{"formula": "wurtzite ZnO with Na on 8.33% of the cation sites and Sc on 8.33% of the cation sites", "case": "stress-free, one quasi-random Zn40Na4Sc4O48 cell", "xc": "HSE06", "remark": "the same calculation in r2SCAN+rVV10 missed its lab check", "optical permittivity perpendicular to c": 3.58, "optical permittivity along c": 3.64}